First-principles data

Q: What does PET-OMat-S (machine-learned potential) give for Y4RuNi3 (P4/mmm) (remark: without LO-TO splitting)?
A: The highest zone-center phonon is 195 cm⁻¹.

Q: What does SG4 give for Pb2CdS3 (Immm)?
A: The volume is 23.6 Å³ per atom.

Q: What does DFT-LDA give for MgHfGa2 (P4/mmm)?
A: The volume is 16.8 Å³ per atom.

Q: What does PET-MAD-S 1.6+D3(BJ) (machine-learned potential) give for Sn2HfGeN4 (Cm) (+2% [010] uniaxial strain)?
A: The volume is 15.3 Å³ per atom.

Q: What does optB88-vdW give for CsCl-type ruthenium aluminide (remark: without LO-TO splitting)?
A: The highest zone-center phonon is 294 cm⁻¹.

Task: estimate the MS-PBEl result for KGaPo2 (I4/mcm).
Answer: calculated band gap 0.45 eV

Q: What does DFT (PBEsol) give for Cd2SrWO6 (C2/m) (remark: without LO-TO splitting)?
A: The highest zone-center phonon is 792 cm⁻¹.

Q: What does r2SCAN meta-GGA give for Fe2O5 (C2/m) (in the Ru2O5 lattice)?
A: The magnetic moment is 0.99 μB per atom.

Q: What does DFT (PBEsol) give for Y2GaGe (Amm2)?
A: The phonon-limited resistivity at 300 K is 35.5 μΩ cm.

Task: estimate the HSE06 hybrid DFT result for Co3Si (Fm-3m).
Answer: volume 10.9 Å³ per atom

Task: estimate the r2SCAN+SOC result for Cu3VS3Se (R3m) (+1.5% axial strain along [11-20] at fixed cross-section).
Answer: energy relative to the unstrained cell 1.066 meV/atom and uniaxial stress, positive in tension 1.129 GPa

Q: What does SCAN give for Hg2Pb2Te3Se (Fmm2) (remark: doubtful: it includes the strain energy of another functional's geometry)?
A: The energy of mixing from HgPbSe2 and HgPbTe2 in the P-4m2 structure is 0.657 meV/atom.

Q: What does DFT-LDA give for ScZrNi2 (Fm-3m) (remark: without LO-TO splitting)?
A: The highest zone-center phonon is 244 cm⁻¹.

Task: estimate the r2SCAN meta-GGA result for Cd2Zn3S2Se3 (R3m).
Answer: formation energy -0.82 eV per atom

Task: estimate the r2SCAN meta-GGA result for SrCaRh4Sn4 (Cmmm) (+1.5% [001] uniaxial strain).
Answer: volume 22.3 Å³ per atom

Q: What does r2SCAN+D4 give for HgZn4Se2Te3 (R3m)?
A: The volume is 27.1 Å³ per atom.

Q: What does PBEsol+D3(BJ) give for CsSrBiBr6 (P312) (remark: doubtful: it includes the strain energy of another functional's geometry)?
A: The formation energy is -1.68 eV per atom.

Q: What does HISS give for Na2HgSiSe4 (I-42m)?
A: The electron effective mass is 0.20 electron masses.

Q: What does r2SCAN meta-GGA give for SrPdCu2 (R-3m) (in the SrAgCu2 lattice)?
A: The resistivity from phonons at 300 K (in the basal plane) is 6.600 μΩ cm, the resistivity from phonons at 300 K (along c) is 30.61 μΩ cm, the electron-phonon coupling constant λ is 0.272 and the electrons' mean free path at 300 K is 14.10 nm.

Task: estimate the DFT (PBEsol) result for Cd5Cu (P4/mmm) (in the Au5Cu lattice).
Answer: calculated band gap 0.00 eV

Q: What does DFT (PBEsol) give for Hg4CdS5 (I-4m2)?
A: The lowest optical phonon at the zone centre (negative if imaginary) is 22.74 cm⁻¹.

Task: estimate the r2SCAN-L result for LaRh2B2N (I4/mmm).
Answer: volume 12.7 Å³ per atom

Task: estimate the r2SCAN meta-GGA result for CsYSeTe (R3m) (in the CsAcSeTe lattice).
Answer: static dielectric constant 19.2

Task: estimate the rigid-ion Morse (force field) result for BaSrCu4O4 (I-4m2) (remark: doubtful: it relaxed to a cell whose proportions differ from the given one's by over 8%).
Answer: highest zone-centre vibration of the computed cell 663.5 cm⁻¹